Calculated properties

compound, space group, functional, enthalpy of formation [eV/atom]
Nb8AsSe, Amm2, DFT-r2SCAN, -0.28
RbGeCl3, R3m, r2SCAN+rVV10, -1.53